First-principles data

Task: estimate the r2SCAN meta-GGA result for the (02-21) surface of Ce2NiRh3 (space group R-3m).
Answer: workfunction 3.12 eV

Task: estimate the r2SCAN meta-GGA result for the (321) surface of B2 CaCd (space group Pm-3m).
Answer: workfunction 3.00 eV

Task: estimate the r²SCAN+rVV10 result for the (110) surface of K2Pt2Sn (space group C2/c).
Answer: workfunction 2.22 eV

Task: estimate the r2SCAN meta-GGA result for an intermetallic Mg2Ag5Ga3(33-1) slab (space group C2/c).
Answer: workfunction 4.15 eV

Q: What does r2SCAN meta-GGA give for an intermetallic Sc2PdAg(211) slab (space group Fm-3m)?
A: The workfunction is 3.39 eV.

Task: estimate the r2SCAN meta-GGA result for the (201) surface of Ca2Pd6Sb (space group C2/m).
Answer: workfunction 4.18 eV

Q: What does r2SCAN meta-GGA give for a (120) slab of Hf2O (hafnium oxide) (space group Pnnm)?
A: The workfunction is 3.76 eV.

Task: estimate the r²SCAN+rVV10 result for a (210) slab of TaRhSi (tantalum rhodium silicide) (space group Pnma).
Answer: workfunction 4.76 eV